Simulation summary

compound; theory; remark; result
VRh deposited on AlGaN₂(0001̄); r2SCAN with HSE06 band edges; this method failed its lab check; "ΦBn 1.88 eV; ΦBp 2.30 eV"
ScPt3 on 3C-SiC(001); r2SCAN with HSE06 band edges; this method failed its lab check; "ΦBn 0.81 eV; ΦBp 1.41 eV"
Ca deposited on CdSe(0001̄); r2SCAN with HSE06 band edges; "this method failed a lab check: a barrier's change between two contacts on one III–V crystal; this method failed a lab check: a barrier's change between two nitrides or other such compounds on Si or Ge"; "ΦBn 0.20 eV; ΦBp 1.22 eV"
Rh(111) deposited on Sn-terminated CaSnO₃(010) (orthorhombic perovskite type); r2SCAN+rVV10 with HSE06 band edges; -; ΦBn 1.76 eV
a-Be₀.₉Ba₀.₁O/4H-SiC gate stack; r2SCAN with hybrid band edges; "a learned potential made the glass; this method failed a lab check: barrier for electrons"; conduction band offset Ec(Be₀.₉Ba₀.₁O₁) − Ec(4H-SiC) 1.631 eV
Fe₃Si(110) [Fm3̄m] deposited on Tb₂O₂Te(103) [I4/mmm]; r2SCAN+rVV10 with HSE06 band edges; "this method failed a lab check: a barrier's change between two metals on one substrate; 4f levels left out"; "ΦBn 0.30 eV; ΦBp 1.46 eV"
Ta(111)/1L-PtS₂ junction; r2SCAN+rVV10 with HSE06 band edges; "the sheet didn't stay whole; this method failed a lab check: a barrier's change between two contacts, against spectra"; "ΦBn 2.064 eV; ΦBp 0.587 eV"
Ta₅B₆ deposited on β-Ga₂O₃(001); r2SCAN with HSE06 band edges; this method failed its lab check; "ΦBn -0.05 eV; ΦBp 4.23 eV"
Pnma Ni2Si(101) on I4/mmm Ba4As2O(110); r2SCAN+rVV10 with HSE06 band edges; this method failed a lab check: a barrier's change between two metals on one substrate; "ΦBn 0.67 eV; ΦBp 0.46 eV"
TiN(100)/1L-MoSi₂N₄ junction; r2SCAN+rVV10 with HSE06 band edges; this method failed a lab check: a barrier's change between two contacts, against spectra; "ΦBn -0.022 eV; ΦBp 2.399 eV"
NiAl(110) deposited on Al₂O₃(0001) (corundum structure); r2SCAN+rVV10 with HSE06 band edges; -; ΦBn 4.59 eV
CoAl(110) on Al2O3(01−12) (corundum structure); r2SCAN+rVV10 with HSE06 band edges; -; ΦBn 3.92 eV
Pd(100) [Fm3̄m] deposited on Si₃N₄(101̄0) [P6₃/m]; r2SCAN+rVV10 with HSE06 band edges; this method failed a lab check: a barrier's change between two metals on one substrate; "ΦBn 4.17 eV; ΦBp 1.62 eV"
Mo₅Si₃ deposited on Si(111), with interfacial Be; r2SCAN with HSE06 band edges; this method failed its lab check; "ΦBn 0.68 eV; ΦBp 0.43 eV"
Zr₂Si deposited on O-terminated diamond(110); r2SCAN with HSE06 band edges; this method failed its lab check; "ΦBn 3.25 eV; ΦBp 2.04 eV"
ZrSi deposited on GaP(100); r2SCAN with HSE06 band edges; "this method failed a lab check: a barrier's change between two contacts on one III–V crystal; this method failed a lab check: a barrier's change between two nitrides or other such compounds on Si or Ge"; "ΦBn 1.05 eV; ΦBp 1.19 eV"
ZrMo₂(100) [Fd3̄m] deposited on MgSiAs₂(101) [I4̄2d]; r2SCAN+rVV10 with HSE06 band edges; this method failed a lab check: a barrier's change between two metals on one substrate; "ΦBn 0.63 eV; ΦBp 1.12 eV"
P6/mmm YSi2(10-10) on F-43m TiCoSb(110); r2SCAN+rVV10 with HSE06 band edges; this method failed a lab check: a barrier's change between two metals on one substrate; "ΦBn 0.68 eV; ΦBp 0.72 eV"
LuRh₂(110) [Fd3̄m] deposited on La₂Hf₂O₇(110) [Fd3̄m]; r2SCAN+rVV10 with HSE06 band edges; this method failed a lab check: a barrier's change between two metals on one substrate; "ΦBn 2.17 eV; ΦBp 3.74 eV"
MoSi₂(110) [I4/mmm] deposited on Sb₂S₃(100) [Pnma]; r2SCAN+rVV10 with HSE06 band edges; this method failed a lab check: a barrier's change between two metals on one substrate; "ΦBn 0.70 eV; ΦBp 1.08 eV"
Zr₂Si deposited on Si(110), with interfacial Mg; r2SCAN with HSE06 band edges; this method failed its lab check; "ΦBn 0.30 eV; ΦBp 0.82 eV"
Fd-3m LiZn(111) on F-43m ZnS(110); r2SCAN+rVV10 with HSE06 band edges; this method failed a lab check: a barrier's change between two metals on one substrate; "ΦBn 1.28 eV; ΦBp 2.12 eV"
Nb₆C₅ deposited on 3C-SiC(100); r2SCAN with HSE06 band edges; this method failed its lab check; "ΦBn 0.27 eV; ΦBp 1.95 eV"
Re(0001) on TeO2(101) (paratellurite structure); r2SCAN+rVV10 with HSE06 band edges; -; ΦBn 1.86 eV
monolayer SnSe2 on Cu(110); r2SCAN+rVV10 with HSE06 band edges; "the sheet didn't stay whole; this method failed a lab check: a barrier's change between two contacts, against spectra"; "ΦBn 0.267 eV; ΦBp 1.168 eV"
Cu(001) on BiOCl(001) (matlockite structure); r2SCAN+rVV10 with HSE06 band edges; -; ΦBn -0.12 eV
Fd-3m ZrW2(110) on Pnma NdRhO3(100); r2SCAN+rVV10 with HSE06 band edges; "this method failed a lab check: a barrier's change between two metals on one substrate; 4f levels left out"; "ΦBn 1.07 eV; ΦBp 1.19 eV"
NiSb₂(010) [Pnnm] deposited on AlGaN₂(010) [Pmc2₁] [wurtzite (10-10)]; r2SCAN+rVV10 with HSE06 band edges; this method failed a lab check: a barrier's change between two metals on one substrate; "ΦBn 2.03 eV; ΦBp 2.36 eV"
CoSn2 on AlGaAs2(110); r2SCAN with HSE06 band edges; this method failed its lab check; "ΦBn 0.74 eV; ΦBp 1.00 eV"
P63/mmc Zr(10-10) on Fm-3m ScN(100); r2SCAN+rVV10 with HSE06 band edges; this method failed a lab check: a barrier's change between two metals on one substrate; "ΦBn -0.18 eV; ΦBp 1.10 eV"
W₅Si₃(101) [I4/mcm] deposited on SnWO₄(010) [Pnna]; r2SCAN+rVV10 with HSE06 band edges; this method failed a lab check: a barrier's change between two metals on one substrate; "ΦBn 0.14 eV; ΦBp 1.64 eV"
IrSi deposited on CdS(0001̄); r2SCAN with HSE06 band edges; "this method failed a lab check: a barrier's change between two contacts on one III–V crystal; this method failed a lab check: a barrier's change between two nitrides or other such compounds on Si or Ge"; "ΦBn 0.33 eV; ΦBp 1.83 eV"